Calculated properties

With harmonic transition-state theory on r²SCAN+rVV10//rev-vdW-DF2, we obtain for the reaction Ni(CH2CHCH2)(Cp)* → Ni(CH2CHCH2)* + (Cp)* on Si-terminated NiSi2(111) precovered with 2.6 N(CH3)2 per nm² (1.15 nm² cell) (remark: the same calculation in rev-vdW-DF2 missed its lab check on clean surfaces' barriers; may be too fast, as any rise to the separated fragments isn't counted) a log10 k_fwd (s⁻¹) at 200 °C of 6.3, a log10 k_fwd (s⁻¹) at 300 °C of 7.5, a log10 k_fwd (s⁻¹) at 400 °C of 8.4 and a log10 of the probability of reaction per impinging gas molecule at 300 °C, provided the layer does not block it of 0.0.

With harmonic transition-state theory on rev-vdW-DF2, we obtain for the reaction Ir(cod)(Cp)* → Ir(cod)* + (Cp)* on Ir(111) precovered with 5.6 NH per nm² (1.61 nm² cell, cod: 1,5-cyclooctadiene) (remark: this method missed its lab check on clean surfaces' barriers; the layer has a lower arrangement that the search missed; the search may have missed a lower arrangement of the layer; the saddle is mainly another motion than the bond's breaking; may be too fast, as any rise to the separated fragments isn't counted) a log10 k_fwd (s⁻¹) at 200 °C of -4.4, a log10 k_fwd (s⁻¹) at 300 °C of -1.4, a log10 k_fwd (s⁻¹) at 400 °C of 0.8 and a log10 of the probability of reaction per impinging gas molecule at 300 °C, provided the layer does not block it of -10.7.

With harmonic transition-state theory on rev-vdW-DF2, we obtain for the reaction Mo(N(CH3)2)4* → Mo(CH3NCH2)(N(CH3)2)3* + H* on Mo(321) precovered with 10.8 O per nm² (1.67 nm² cell) (remark: this method missed its lab check on clean surfaces' barriers; the layer rearranges into a higher form than its reference, and a lower one may exist; may be too fast, as any rise to the separated fragments isn't counted) a log10 k_fwd (s⁻¹) at 200 °C of 8.9, a log10 k_fwd (s⁻¹) at 300 °C of 9.6, a log10 k_fwd (s⁻¹) at 400 °C of 10.1 and a log10 of the probability of reaction per impinging gas molecule at 300 °C, provided the layer does not block it of 0.0.

Calculations on the elementary step CHC(CF3)O* + O* → CC(CF3)O* + OH* on Rh(100) with harmonic transition-state theory on optB88-vdW//rev-vdW-DF2 (remark: the same calculation in rev-vdW-DF2 missed its lab check on barriers) yield a log10 of the forward rate coefficient in s⁻¹ per surface site at 200 °C, for unit coverages of the reactants of 4.1, a log10 of the forward rate coefficient in s⁻¹ per surface site at 300 °C, for unit coverages of the reactants of 5.6, a log10 of the forward rate coefficient in s⁻¹ per surface site at 400 °C, for unit coverages of the reactants of 6.6 and a base-10 logarithm of the per-site reverse rate constant in s⁻¹ at 300 °C and unit coverages of 7.4.

With harmonic transition-state theory on rev-vdW-DF2, we obtain for the reaction Ru(C6H6)(chd)* → Ru(C6H6)* + chd* on Al-terminated RuAl(100) precovered with 16.1 H per nm² (1.61 nm² cell, chd: 1,3-cyclohexadiene) (remark: this method missed its lab check on clean surfaces' barriers; only an estimate, as no saddle converged; may be too fast, as any rise to the separated fragments isn't counted) a log10 k_fwd (s⁻¹) at 200 °C of -18.9, a log10 k_fwd (s⁻¹) at 300 °C of -13.4, a log10 k_fwd (s⁻¹) at 400 °C of -9.5 and a log10 of the probability of reaction per impinging gas molecule at 300 °C, provided the layer does not block it of -17.0.

With harmonic transition-state theory on rev-vdW-DF2, we obtain for the reaction TaF5* → TaF4* + F* on Si-terminated TaSi2(10-12) precovered with 15.7 Si per nm² (1.53 nm² cell) (remark: this method missed its lab check on clean surfaces' barriers; the surface itself rearranges; the layer rearranges into a lower form than its reference; an adsorbed state may be short-lived; the layer has a lower arrangement that the search missed; the layer is metastable) a log10 k_fwd (s⁻¹) at 200 °C of 11.3, a log10 k_fwd (s⁻¹) at 300 °C of 11.5 and a log10 k_fwd (s⁻¹) at 400 °C of 11.6.

Calculations on the reaction Al(CH3CH(CH2)CH3)(CH3)* → Al(CH3CH(CH2)CH3)* + CH3* on Al-terminated D023-ZrAl3(110) with harmonic transition-state theory on r²SCAN+rVV10//rev-vdW-DF2 (remark: the same calculation in rev-vdW-DF2 missed its lab check on barriers; no saddle, as the path falls straight to the products) yield a log10 k_fwd (s⁻¹) at 200 °C of 12.7, a log10 k_fwd (s⁻¹) at 300 °C of 12.6, a log10 k_fwd (s⁻¹) at 400 °C of 12.6 and a base-10 logarithm of the per-site reverse rate constant in s⁻¹ at 300 °C and unit coverages of 11.7.

Calculations on the reaction CoCp(CO)* → Co(Cp)* + CO* on Co(0001) with harmonic transition-state theory on RPBE//rev-vdW-DF2 yield a log10 k_fwd (s⁻¹) at 200 °C of 10.1, a log10 k_fwd (s⁻¹) at 300 °C of 10.6, a log10 k_fwd (s⁻¹) at 400 °C of 11.0 and a base-10 logarithm of the per-site reverse rate constant in s⁻¹ at 300 °C and unit coverages of 9.6.

With harmonic transition-state theory on r²SCAN+rVV10//rev-vdW-DF2, we obtain for the reaction Ru(chd)(CO)3* → Ru(cyclo[CH2CHCHCHCHCH])(CO)3* + H* on Ru(10-15) precovered with 1.2 chd per nm² (1.69 nm² cell, chd: 1,3-cyclohexadiene) (remark: the same calculation in rev-vdW-DF2 missed its lab check on clean surfaces' barriers; an adsorbed state may be short-lived; no saddle, as the path falls straight to the products; may be too fast, as any rise to the separated fragments isn't counted) a log10 k_fwd (s⁻¹) at 200 °C of 12.5, a log10 k_fwd (s⁻¹) at 300 °C of 12.6 and a log10 k_fwd (s⁻¹) at 400 °C of 12.7.

Calculations on CO2* → CO* + O* on Si-terminated HfSi(210) (b < c < a) with harmonic transition-state theory on r²SCAN+rVV10//rev-vdW-DF2 (remark: the same calculation in rev-vdW-DF2 missed its lab check on barriers) yield a log10 k_fwd (s⁻¹) at 200 °C of 2.4, a log10 k_fwd (s⁻¹) at 300 °C of 4.4, a log10 k_fwd (s⁻¹) at 400 °C of 5.8, a base-10 logarithm of the per-site reverse rate constant in s⁻¹ at 300 °C and unit coverages of -5.5 and a log10 γ at 300 °C, γ = reaction probability per gas-surface collision of 0.0.

Calculations on W(CH3)Br4* dissociation into WBr4* and CH3* on W(110) with harmonic transition-state theory on rev-vdW-DF2 (remark: this method missed its lab check on barriers; the saddle has no imaginary mode on a rigid slab; further bonds break past the saddle) yield a log10 k_fwd (s⁻¹) at 200 °C of 12.2, a log10 k_fwd (s⁻¹) at 300 °C of 12.2 and a log10 k_fwd (s⁻¹) at 400 °C of 12.2.

Calculations on the reaction H2O* + O* → 2 OH* on Ni-terminated δ-Ni2Si(100) (axes b < a < c) precovered with 15.3 Si per nm² (cell cross-section 1.05 nm^2) with harmonic transition-state theory on optB88-vdW//rev-vdW-DF2 (remark: the same calculation in rev-vdW-DF2 missed its lab check on clean surfaces' barriers; a lower minimum lies just before the saddle) yield a log10 of the forward rate coefficient in s⁻¹ per surface site at 200 °C, for unit coverages of the reactants of 13.0, a log10 of the forward rate coefficient in s⁻¹ per surface site at 300 °C, for unit coverages of the reactants of 13.1 and a log10 of the forward rate coefficient in s⁻¹ per surface site at 400 °C, for unit coverages of the reactants of 13.1.

With harmonic transition-state theory on optB88-vdW//rev-vdW-DF2, we obtain for the decomposition MoO(OH)Br2* → MoOBr2* + OH* on MoSi2(110) (tetragonal, Mo/Si-terminated) (remark: the same calculation in rev-vdW-DF2 missed its lab check on barriers) a log10 k_fwd (s⁻¹) at 200 °C of 5.0, a log10 k_fwd (s⁻¹) at 300 °C of 6.2, a log10 k_fwd (s⁻¹) at 400 °C of 7.1 and a base-10 logarithm of the per-site reverse rate constant in s⁻¹ at 300 °C and unit coverages of 7.2.

With harmonic transition-state theory on r²SCAN+rVV10//rev-vdW-DF2, we obtain for the reaction Co(CH3N(CH2)CH2CH2N(CH3)CH3)* → Co* + CH3N(CH2)CH2CH2N(CH3)CH3* on Al/Co-terminated CoAl(110) precovered with 4.4 AlCl per nm² (cell cross-section 0.91 nm^2) (remark: the same calculation in rev-vdW-DF2 missed its lab check on clean surfaces' barriers; the energy of spin polarization is rev-vdW-DF2's; a lower path may have been missed; DFT didn't follow the whole path; the slab's lower magnetic state isn't used) a log10 k_fwd (s⁻¹) at 200 °C of -1.6, a log10 k_fwd (s⁻¹) at 300 °C of 0.9, a log10 k_fwd (s⁻¹) at 400 °C of 2.7 and a base-10 logarithm of the per-site reverse rate constant in s⁻¹ at 300 °C and unit coverages of 3.7.

Calculations on the reaction Al(N(CH3)2)(acac)* → Al(N(CH3)2)* + acac* on Al-terminated NiAl(100) (acac: acetylacetonate) with harmonic transition-state theory on rev-vdW-DF2 (remark: this method missed its lab check on barriers) yield a log10 k_fwd (s⁻¹) at 200 °C of 3.2, a log10 k_fwd (s⁻¹) at 300 °C of 5.1, a log10 k_fwd (s⁻¹) at 400 °C of 6.5 and a base-10 logarithm of the per-site reverse rate constant in s⁻¹ at 300 °C and unit coverages of 6.1.

With harmonic transition-state theory on optB88-vdW//rev-vdW-DF2, we obtain for Si2Cl6* → SiCl2SiCl3* + Cl* on Si-terminated C54-TiSi2(111) (8.8 preadsorbed Si/nm²) (cell cross-section 1.36 nm^2) (remark: the same calculation in rev-vdW-DF2 missed its lab check on clean surfaces' barriers; DFT didn't follow the whole path) a log10 k_fwd (s⁻¹) at 200 °C of 7.1, a log10 k_fwd (s⁻¹) at 300 °C of 8.0, a log10 k_fwd (s⁻¹) at 400 °C of 8.6, a base-10 logarithm of the per-site reverse rate constant in s⁻¹ at 300 °C and unit coverages of 2.5 and a log10 γ at 300 °C, γ = reaction probability per gas-surface collision of -3.3.

Calculations on Ti(C6H6)2(NH3)* dissociation into Ti(C6H6)(NH3)* and C6H6* on the N/Ti-terminated TiN(100) surface with harmonic transition-state theory on rev-vdW-DF2 (remark: this method missed its lab check on barriers; the path may rise further; only an estimate, as no saddle converged) yield a log10 k_fwd (s⁻¹) at 200 °C of 2.5, a log10 k_fwd (s⁻¹) at 300 °C of 4.3, a log10 k_fwd (s⁻¹) at 400 °C of 5.5 and a base-10 logarithm of the per-site reverse rate constant in s⁻¹ at 300 °C and unit coverages of -3.0.

With harmonic transition-state theory on optB88-vdW//rev-vdW-DF2, we obtain for COH* → OH* + C* on Al-terminated Ni2Al3(10-11) (remark: the same calculation in rev-vdW-DF2 missed its lab check on barriers) a log10 k_fwd (s⁻¹) at 200 °C of 11.5, a log10 k_fwd (s⁻¹) at 300 °C of 11.6, a log10 k_fwd (s⁻¹) at 400 °C of 11.7 and a base-10 logarithm of the per-site reverse rate constant in s⁻¹ at 300 °C and unit coverages of -8.5.

With harmonic transition-state theory on RPBE//rev-vdW-DF2, we obtain for the reaction Co(EtCp)2* + H* → Co(EtCp)* + EtCpH* on Co/Si-terminated CoSi2(110) (EtCpH: 1-ethylcyclopentadiene) (remark: DFT didn't follow the whole path) a log10 of the forward rate coefficient in s⁻¹ per surface site at 200 °C, for unit coverages of the reactants of -8.1, a log10 of the forward rate coefficient in s⁻¹ per surface site at 300 °C, for unit coverages of the reactants of -4.4, a log10 of the forward rate coefficient in s⁻¹ per surface site at 400 °C, for unit coverages of the reactants of -1.9 and a base-10 logarithm of the per-site reverse rate constant in s⁻¹ at 300 °C and unit coverages of -9.6.

With harmonic transition-state theory on rev-vdW-DF2, we obtain for the dissociation of SiH2Cl2* into SiHCl2* and H* on the Si-terminated NbSi2(10-12) surface precovered with 13.7 Si atoms/nm² (cell cross-section 1.53 nm^2) (remark: this method missed its lab check on clean surfaces' barriers; the layer has a lower arrangement that the search missed; the surface itself rearranges) a log10 k_fwd (s⁻¹) at 200 °C of 6.2, a log10 k_fwd (s⁻¹) at 300 °C of 7.2, a log10 k_fwd (s⁻¹) at 400 °C of 7.8 and a log10 γ at 300 °C, γ = reaction probability per gas-surface collision of -4.9.

Calculations on the step RuO4* → RuO3* + O* on Cl-precovered CsCl-type RuSi(110) (Ru/Si termination, 6.2 Cl nm⁻²) (cell cross-section 0.97 nm^2) with harmonic transition-state theory on r²SCAN+rVV10//rev-vdW-DF2 (remark: the same calculation in rev-vdW-DF2 missed its lab check on clean surfaces' barriers; the surface itself rearranges; the layer rearranges into a higher form than its reference, and a lower one may exist; the saddle has no imaginary mode on a rigid slab; the search may have missed a lower arrangement of the layer; may be too fast, as any rise to the separated fragments isn't counted) yield a log10 k_fwd (s⁻¹) at 200 °C of 10.4, a log10 k_fwd (s⁻¹) at 300 °C of 10.8 and a log10 k_fwd (s⁻¹) at 400 °C of 11.2.

With harmonic transition-state theory on RPBE//rev-vdW-DF2, we obtain for the reaction Ti(N(CH3)2)2Cl2* → Ti(CH3NCH2)(N(CH3)2)Cl2* + H* on Al-terminated Al3Ti(110) precovered with 7.1 CH3 per nm² (cell cross-section 1.4 nm^2) (remark: an adsorbed state may be short-lived; the layer has a lower arrangement that the search missed; the program warned about an electronic state; the search may have missed a lower arrangement of the layer; the layer is metastable; may be too fast, as any rise to the separated fragments isn't counted; the reactant is unbound in this method, so this means little) a log10 k_fwd (s⁻¹) at 200 °C of -19.3, a log10 k_fwd (s⁻¹) at 300 °C of -13.9 and a log10 k_fwd (s⁻¹) at 400 °C of -10.0.

Calculations on the dissociation of adsorbed SiBrCH3 into adsorbed CH3 and SiBr on the Si-terminated Mo5Si3(110) surface with harmonic transition-state theory on rev-vdW-DF2 (remark: this method missed its lab check on barriers) yield a log10 k_fwd (s⁻¹) at 200 °C of -3.5, a log10 k_fwd (s⁻¹) at 300 °C of -0.6, a log10 k_fwd (s⁻¹) at 400 °C of 1.4 and a base-10 logarithm of the per-site reverse rate constant in s⁻¹ at 300 °C and unit coverages of 2.3.

With harmonic transition-state theory on RPBE//rev-vdW-DF2, we obtain for the reaction Hf(NH3)Cl2* → Hf(NH3)Cl* + Cl* on Hf/N-terminated HfN(100) a log10 k_fwd (s⁻¹) at 200 °C of 3.0, a log10 k_fwd (s⁻¹) at 300 °C of 4.6 and a log10 k_fwd (s⁻¹) at 400 °C of 5.8.